First-principles data

| Crystal | Symmetry | Theory | Result |
|---|---|---|---|
| Ta5AuS | F-43m | r2SCAN meta-GGA | mean atoms-in-molecules (AIM) charge on Ta 0.61 e; mean atoms-in-molecules (AIM) charge on Au -1.54 e; mean atoms-in-molecules (AIM) charge on S -1.53 e |
| Y6ScPd3 | Cmc21 | r2SCAN meta-GGA | site-projected magnetic moment of Sc -0.03 μ_B |